We ran DFT (PBEsol) on InGaPSb (P21/m, no. 11) (remark: without LO-TO splitting) and found that its highest phonon wavenumber at q = 0 (without LO–TO splitting) is 313 cm⁻¹. Experimentally, LiNbO3 (R3c) at ambient pressure has a thermal conductivity of 0.042 W/(cm K) (300 K), a thermal conductivity of 4.5 W/(m K) (single crystal, in the basal plane, 300 K) and a thermal conductivity of 4.4 W/(m K) (single crystal, along c, 300 K). When rhombohedral LN (R3c, no. 161) (at 3 GPa) is calculated with PET-OMat-S (machine-learned potential), the mean κ_lat (T = 300 K) is 4.499 W/m-K, the phonon thermal conductivity κ_ph in the plane normal to c at 300 K is 4.003 W/m-K, the κ_L along the c axis at 300 K is 5.489 W/m-K and the average lattice thermal conductivity of the isotopically pure crystal at 300 K is 4.508 W/m-K. We ran HSE06 hybrid DFT on V2Al (Cmcm, no. 63) (+3% biaxial strain in the (010) plane, other dimensions held) and found that its DOS within ~0.2 eV of E_F is 0.568 states/eV per atom, its energy relative to the unstrained structure is 27.57 meV per atom and its mean biaxial stress (tension positive) is 10.13 GPa. When ZrRh2Au (P4/mmm) (on the lattice of ZrRh2Cu) is calculated with DFT (PBEsol), the lowest ω_opt(Γ) (< 0 if imaginary) is 151.0 cm⁻¹.